{"compound": "trigonal In₅GaP₅As", "space_group": "No. 156", "system": "(112̄0) plane strained biaxially by -1%", "method": "PBEsol", "wavenumber of the lowest-lying optical phonon at the Brillouin zone centre (negative if imaginary) [1/cm]": 31.21}
{"compound": "orthorhombic V₂AlZn₅", "space_group": "No. 21", "method": "v2-sregTM", "D(E) averaged from about 0.2 eV below to about 0.2 eV above E_F [states/eV per atom]": 0.460, "spin polarization near the Fermi level [%]": -71.19, "largest atomic spin magnetic moment [μB]": 1.981}
{"compound": "tetragonal MnFe₂Al₃", "space_group": "No. 123", "system": "at 4 GPa", "method": "PBEsol", "remark": "without LO-TO splitting", "highest-frequency Γ mode without LO–TO splitting [1/cm]": 367}
{"compound": "Ti3Cu2", "space_group": "I4/mmm", "method": "PBEsol", "remark": "doubtful", "room-temperature resistivity [micro-ohm cm]": 100.9}